Computed values

Task: estimate the HSE06 result for rhombohedral Cd2Sn2S3Se (R3m).
Answer: formation enthalpy -0.49 eV/atom

Q: What does HSE06 give for cubic Pt6CuSb (Fm-3m)?
A: The Poisson's ratio (Voigt–Reuss–Hill average) is 0.386, the vL (polycrystal) is 4.092 km s⁻¹, the transverse sound velocity vt of the polycrystalline aggregate is 1.766 km s⁻¹ and the elastic Debye temperature θD is 238.9 K.

Task: estimate the HSE06 result for rhombohedral CsRb2BiF6 (R3).
Answer: lattice constant a 6.945 angstrom, unit-cell parameter c 17.37 angstrom, D_calc 4.303 g/cc and average nearest-neighbor distance 2.439 angstrom

Task: estimate the MACE-MPA-0 (machine-learned potential) result for trigonal PdAuAgIn2 (P3m1).
Answer: elastic stiffness coefficient c11 94.54 GPa, elastic stiffness coefficient c12 76.83 GPa, elastic stiffness coefficient c13 49.06 GPa, elastic stiffness coefficient c33 137.7 GPa and elastic stiffness coefficient c44 18.56 GPa

Q: What does r²SCAN+D3(BJ) give for monoclinic InSbSeTe2 (C2/m)?
A: The average volume per atom is 30.4 Å^3/atom.

Q: What does SCAN give for monoclinic Mg3ZnCd (Cm) (remark: doubtful: it includes the strain energy of another functional's geometry)?
A: The mixing energy relative to Mg3Zn2 and Mg3Cd2 in the Immm structure is 9.270 meV per atom.

Task: estimate the PBEsol+SOC result for Sc2AsN (P4/mmm).
Answer: mean density of states in a window of roughly ±0.2 eV centred on EF 0.080 states/eV per atom

Task: estimate the PBEsol result for tetragonal Hf2NbBi (P4/mmm).
Answer: mean density of states in a window of roughly ±0.2 eV centred on EF 0.623 states/eV per atom, average Fermi velocity 4.515 10⁵ m/s, arithmetic mean of the Voigt and Reuss shear moduli 64.36 GPa, aggregate Young's modulus Y (VRH) 164.9 GPa, elastic stiffness coefficient c11 203.2 GPa and elastic stiffness coefficient c12 99.88 GPa

Task: estimate the HSE06+D3(BJ) result for Ta3Te2 (I4/mmm).
Answer: average volume per atom 20.5 Å^3/atom

Q: What does PBEsol give for tetragonal Sr2Li2SiGe (P4mm)?
A: The mean density of states in a window of roughly ±0.2 eV centred on EF is 0.617 states/eV per atom, the arithmetic mean of the Voigt and Reuss shear moduli is 22.88 GPa, the aggregate Young's modulus Y (VRH) is 56.62 GPa, the elastic stiffness coefficient c11 is 72.20 GPa, the elastic stiffness coefficient c12 is 16.85 GPa and the elastic stiffness coefficient c13 is 22.97 GPa.

Q: What does GLLB-SC give for orthorhombic Al2B3N5 (Imm2) (-2% (001) biaxial strain)?
A: The computed band gap is 5.19 eV.

Q: What does SevenNet-0 (machine-learned potential) give for orthorhombic CaAg2GeS4 (I222) (under uniaxial strain of +1.5% in the [100] direction)?
A: The average volume per atom is 22.3 Å^3/atom.

Q: What does PBEsol give for rhombohedral Ag4SrSb2 (R-3m)?
A: The computed band gap is 0.00 eV.

Task: estimate the PBEsol result for monoclinic TaNb3As2P2 (Cm) (-2.4% (001) biaxial strain).
Answer: computed band gap 0.00 eV

Task: estimate the r2SCAN result for cubic Zn3CdS4 (P-43m).
Answer: largest normal-mode wavenumber at the simulation cell's Brillouin-zone center 323.6 cm^-1 and mixing energy relative to ZnS and CdS in the F-43m structure 17.21 meV per atom

Task: estimate the HSE06 result for orthorhombic AlBN2 (Pmn2_1) (P = 4 GPa).
Answer: computed direct gap Eg,dir 6.089 eV